Simulation summary

DFT-r2SCAN gives Al2Se3 (space group Cc) an average frequency weighted by the Al partial VDOS of 308 1/cm and an average frequency weighted by the Se partial VDOS of 145 1/cm.

DFT-r2SCAN gives Ba3 O9 Pt1 Ru1 Y1 (space group C2/m) an average frequency weighted by the Ba partial VDOS of 89 1/cm, an average frequency weighted by the Y partial VDOS of 212 1/cm, an average frequency weighted by the Pt partial VDOS of 196 1/cm, an average frequency weighted by the Ru partial VDOS of 266 1/cm and an average frequency weighted by the O partial VDOS of 392 1/cm.

DFT-r2SCAN predicts that N5 Y4 Zr1 (space group I4/m) has an average frequency weighted by the Y partial VDOS of 196 1/cm, an average frequency weighted by the Zr partial VDOS of 176 1/cm and an average frequency weighted by the N partial VDOS of 426 1/cm.

r²SCAN+U gives O6 Sc1 Ti2 V1 (space group P1) an average frequency weighted by the Sc partial VDOS of 285 1/cm, an average frequency weighted by the Ti partial VDOS of 294 1/cm, an average frequency weighted by the V partial VDOS of 253 1/cm and an average frequency weighted by the O partial VDOS of 429 1/cm.

r²SCAN+rVV10 gives Cr1 S8 W3 (space group P$\bar{6}$m2) an average phonon frequency of 283 1/cm, a Debye temperature Θ$_D$ based on the mean phonon frequency ⟨ω⟩ of 542 K, a maximum phonon gap width Δω$_{max}$ of 17 1/cm, a zero-point vibrational energy (ZPVE) of 52.6 meV/atom and a specific heat at constant volume at 298 K of 0.294 J g⁻¹ K⁻¹.

r²SCAN+rVV10 gives Ba2 Ca2 O1 P2 (space group I4/mmm) an average frequency weighted by the Ba partial VDOS of 84 1/cm, an average frequency weighted by the Ca partial VDOS of 197 1/cm, an average frequency weighted by the P partial VDOS of 192 1/cm and an average frequency weighted by the O partial VDOS of 336 1/cm.

r²SCAN+rVV10 predicts that ilmenite-type TlSbO$_3$ has an average frequency weighted by the Tl partial VDOS of 60 1/cm, an average frequency weighted by the Sb partial VDOS of 234 1/cm and an average frequency weighted by the O partial VDOS of 450 1/cm.

DFT-r2SCAN predicts that Y2Ru2O7 (space group Fd-3m) has an average phonon frequency of 354 1/cm, a Debye temperature Θ$_D$ based on the mean phonon frequency ⟨ω⟩ of 680 K, a maximum phonon gap width Δω$_{max}$ of 9 1/cm, a zero-point vibrational energy (ZPVE) of 65.9 meV/atom and a specific heat at constant volume at 298 K of 0.429 J g⁻¹ K⁻¹.

DFT-r2SCAN predicts that Bi3(TeO6)(BO3) (space group P63) has an average frequency weighted by the Bi partial VDOS of 101 1/cm, an average frequency weighted by the B partial VDOS of 892 1/cm, an average frequency weighted by the Te partial VDOS of 250 1/cm and an average frequency weighted by the O partial VDOS of 429 1/cm.

DFT-r2SCAN predicts that K2 Li1 O4 V1 (space group C2/m) has an average frequency weighted by the K partial VDOS of 126 1/cm, an average frequency weighted by the Li partial VDOS of 419 1/cm, an average frequency weighted by the V partial VDOS of 423 1/cm and an average frequency weighted by the O partial VDOS of 399 1/cm.

DFT-r2SCAN predicts that CdBeSe2 (space group Cm) has an average frequency weighted by the Cd partial VDOS of 104 1/cm, an average frequency weighted by the Be partial VDOS of 423 1/cm and an average frequency weighted by the Se partial VDOS of 156 1/cm.

DFT-r2SCAN gives Ag3 O4 P1 (space group Pmn2$_1$) an average frequency weighted by the Ag partial VDOS of 79 1/cm, an average frequency weighted by the P partial VDOS of 604 1/cm and an average frequency weighted by the O partial VDOS of 470 1/cm.

r²SCAN+rVV10 predicts that F6 Pt1 Sn1 (space group C2/m) has an average frequency weighted by the Pt partial VDOS of 138 1/cm, an average frequency weighted by the Sn partial VDOS of 210 1/cm and an average frequency weighted by the F partial VDOS of 326 1/cm.

r²SCAN+rVV10 gives Au1 Ba2 Se1 (space group Pmmn) an average frequency weighted by the Ba partial VDOS of 79 1/cm, an average frequency weighted by the Au partial VDOS of 55 1/cm and an average frequency weighted by the Se partial VDOS of 105 1/cm.

DFT-r2SCAN predicts that perovskite KMgH$_3$ has an average frequency weighted by the K partial VDOS of 137 1/cm, an average frequency weighted by the Mg partial VDOS of 244 1/cm and an average frequency weighted by the H partial VDOS of 869 1/cm.

DFT-r2SCAN predicts that La4Ce3YN8 (space group R-3m) has an average frequency weighted by the La partial VDOS of 124 1/cm, an average frequency weighted by the Ce partial VDOS of 136 1/cm, an average frequency weighted by the Y partial VDOS of 162 1/cm and an average frequency weighted by the N partial VDOS of 284 1/cm.

r²SCAN+rVV10 predicts that Ba2 F2 Se3 Sn1 (space group Pnma) has an average frequency weighted by the Ba partial VDOS of 97 1/cm, an average frequency weighted by the Sn partial VDOS of 146 1/cm, an average frequency weighted by the Se partial VDOS of 131 1/cm and an average frequency weighted by the F partial VDOS of 215 1/cm.

DFT-r2SCAN gives Ca1 In2 O6 Sn1 (space group R3) an average frequency weighted by the Ca partial VDOS of 241 1/cm, an average frequency weighted by the In partial VDOS of 170 1/cm, an average frequency weighted by the Sn partial VDOS of 209 1/cm and an average frequency weighted by the O partial VDOS of 426 1/cm.

r²SCAN+rVV10 predicts that UCl3·6H2O (space group P2/c, no. 13) has an average frequency weighted by the U partial VDOS of 89 1/cm, an average frequency weighted by the O partial VDOS of 386 1/cm, an average frequency weighted by the H partial VDOS of 1629 1/cm and an average frequency weighted by the Cl partial VDOS of 136 1/cm.

DFT-r2SCAN gives MnAlCr2Se6 (space group R3) an average frequency weighted by the Mn partial VDOS of 174 1/cm, an average frequency weighted by the Al partial VDOS of 231 1/cm, an average frequency weighted by the Cr partial VDOS of 206 1/cm and an average frequency weighted by the Se partial VDOS of 147 1/cm.

r²SCAN+U predicts that olivine MgCoSiO$_4$ has an average frequency weighted by the Mg partial VDOS of 331 1/cm, an average frequency weighted by the Co partial VDOS of 202 1/cm, an average frequency weighted by the Si partial VDOS of 586 1/cm and an average frequency weighted by the O partial VDOS of 497 1/cm.

r²SCAN+rVV10 predicts that Cs3 Se4 Ta1 (space group Pnma) has an average frequency weighted by the Cs partial VDOS of 56 1/cm, an average frequency weighted by the Ta partial VDOS of 155 1/cm and an average frequency weighted by the Se partial VDOS of 125 1/cm.

DFT-r2SCAN predicts that ordered In$_{0.5}$Al$_{0.5}$P (space group P$\bar{4}$m2) has an average frequency weighted by the In partial VDOS of 125 1/cm, an average frequency weighted by the Al partial VDOS of 299 1/cm and an average frequency weighted by the P partial VDOS of 298 1/cm.

r²SCAN+rVV10 predicts that SrLa2Te4 (space group I-42d) has an average frequency weighted by the Sr partial VDOS of 105 1/cm, an average frequency weighted by the La partial VDOS of 95 1/cm and an average frequency weighted by the Te partial VDOS of 96 1/cm.

DFT-r2SCAN predicts that Hf1 O8 S2 (space group Pnma) has an average frequency weighted by the Hf partial VDOS of 155 1/cm, an average frequency weighted by the S partial VDOS of 710 1/cm and an average frequency weighted by the O partial VDOS of 527 1/cm.

DFT-r2SCAN gives Mn2 S4 Sr1 (space group Fdd2) an average frequency weighted by the Sr partial VDOS of 111 1/cm, an average frequency weighted by the Mn partial VDOS of 192 1/cm and an average frequency weighted by the S partial VDOS of 227 1/cm.

DFT-r2SCAN predicts that AgGeO(AsO4) (space group C2/c) has an average frequency weighted by the Ag partial VDOS of 103 1/cm, an average frequency weighted by the Ge partial VDOS of 255 1/cm, an average frequency weighted by the As partial VDOS of 328 1/cm and an average frequency weighted by the O partial VDOS of 466 1/cm.

DFT-r2SCAN predicts that Ba3 Gd1 O9 Re2 (space group P6$_3$/mmc) has an average frequency weighted by the Ba partial VDOS of 88 1/cm, an average frequency weighted by the Gd partial VDOS of 149 1/cm, an average frequency weighted by the Re partial VDOS of 195 1/cm and an average frequency weighted by the O partial VDOS of 358 1/cm.

r²SCAN+U predicts that Ca2 Fe1 Mn1 O5 (space group Pnma) has an average frequency weighted by the Ca partial VDOS of 213 1/cm, an average frequency weighted by the Mn partial VDOS of 286 1/cm, an average frequency weighted by the Fe partial VDOS of 274 1/cm and an average frequency weighted by the O partial VDOS of 400 1/cm.

DFT-r2SCAN gives Sc2 Se3 (space group R$\bar{3}$) an average frequency weighted by the Sc partial VDOS of 198 1/cm and an average frequency weighted by the Se partial VDOS of 140 1/cm.

DFT-r2SCAN predicts that Ba1 F1 Mg1 P1 (space group P4/nmm) has an average frequency weighted by the Ba partial VDOS of 95 1/cm, an average frequency weighted by the Mg partial VDOS of 258 1/cm, an average frequency weighted by the P partial VDOS of 231 1/cm and an average frequency weighted by the F partial VDOS of 226 1/cm.

r²SCAN+U predicts that BaNiMo2O8 (space group R-3) has an average frequency weighted by the Ba partial VDOS of 72 1/cm, an average frequency weighted by the Ni partial VDOS of 212 1/cm, an average frequency weighted by the Mo partial VDOS of 290 1/cm and an average frequency weighted by the O partial VDOS of 437 1/cm.